Computed values

Within r2SCAN meta-GGA, Ca5Ir2Bi (I4/mcm) is found to have a CIE 1976 lightness of 66, an a* of 4, a b* coordinate in CIELAB colour space of -6 and a CIELAB chroma C* of 7.
Within r2SCAN meta-GGA, Sr2Sb2O2S3 (C2/m) is found to have a CBM effective mass of 0.42 m₀.